At the DFT-r2SCAN level, KCu3Se2 (C2/m) shows a mean Bader charge on potassium atoms of 0.80 e, a mean Bader charge on copper atoms of 0.30 e and a mean Bader charge on selenium atoms of -0.85 e.
According to DFT-r2SCAN, Na3UV2S6 (C2/m) has a mean Bader charge on sodium atoms of 0.86 e, a mean Bader charge on uranium atoms of 2.11 e, a mean Bader charge on vanadium atoms of 1.40 e and a mean Bader charge on sulfur atoms of -1.25 e.
According to r2SCAN+rVV10, Ac2GeTe (R-3m) has a mean Bader charge on actinium atoms of 1.74 e, a mean Bader charge on germanium atoms of -2.08 e and a mean Bader charge on tellurium atoms of -1.40 e.
According to r2SCAN+rVV10, C₉H₁₃N₃O (P1̄) has a mean Bader charge on carbon atoms of 0.23 e, a mean Bader charge on hydrogen atoms of 0.17 e, a mean Bader charge on oxygen atoms of -1.28 e and a mean Bader charge on nitrogen atoms of -1.00 e.
According to r2SCAN+rVV10, PdPt₃Se₈ (R3̄m) has a mean Bader charge on palladium atoms of 0.32 e, a mean Bader charge on platinum atoms of 0.18 e and a mean Bader charge on selenium atoms of -0.11 e.
According to DFT-r2SCAN, Pd₃CuGa (Cmcm) has a mean Bader charge on palladium atoms of -0.31 e, a mean Bader charge on copper atoms of 0.24 e and a mean Bader charge on gallium atoms of 0.68 e.
According to r2SCAN+rVV10, Cs₂TlBaBr₆ (P2₁/c) has a mean Bader charge on cesium atoms of 0.85 e, a mean Bader charge on thallium atoms of 0.91 e, a mean Bader charge on barium atoms of 1.54 e and a mean Bader charge on bromine atoms of -0.69 e.
At the r2SCAN+U level, SrFeOsO₆ (P312) shows a mean Bader charge on strontium atoms of 1.71 e, a mean Bader charge on iron atoms of 1.93 e, a mean Bader charge on osmium atoms of 2.77 e and a mean Bader charge on oxygen atoms of -1.07 e.
At the DFT-r2SCAN level, Zr₄Rh₁₂P (Im3̄m) shows a mean Bader charge on zirconium atoms of 1.78 e, a mean Bader charge on rhodium atoms of -0.62 e and a mean Bader charge on phosphorus atoms of 0.28 e.
At the DFT-r2SCAN level, Ti₃GaC (P2/m) shows a mean Bader charge on titanium atoms of 1.19 e, a mean Bader charge on gallium atoms of -1.32 e and a mean Bader charge on carbon atoms of -2.23 e.
According to r2SCAN+U, Ruddlesden-Popper Sr₂MnO₄ has a mean Bader charge on strontium atoms of 1.59 e, a mean Bader charge on manganese atoms of 2.00 e and a mean Bader charge on oxygen atoms of -1.29 e.
According to r2SCAN+rVV10, P2Se (Pm) has a mean Bader charge on phosphorus atoms of 0.12 e and a mean Bader charge on selenium atoms of -0.24 e.
According to r2SCAN+rVV10, YInTe3 (Ama2) has a mean Bader charge on yttrium atoms of 1.87 e, a mean Bader charge on indium atoms of 0.81 e and a mean Bader charge on tellurium atoms of -0.90 e.
At the r2SCAN+rVV10 level, Na₂Mg₂BiAs (P4mm) shows a mean Bader charge on sodium atoms of 0.83 e, a mean Bader charge on magnesium atoms of 1.54 e, a mean Bader charge on bismuth atoms of -2.33 e and a mean Bader charge on arsenic atoms of -2.41 e.
At the r2SCAN+rVV10 level, Hg₂SnSe₄ (I4̄) shows a mean Bader charge on mercury atoms of 0.40 e, a mean Bader charge on tin atoms of 1.25 e and a mean Bader charge on selenium atoms of -0.51 e.
According to DFT-r2SCAN, Ni₃Ga₇ (Im3̄m) has a mean Bader charge on nickel atoms of -0.62 e and a mean Bader charge on gallium atoms of 0.26 e.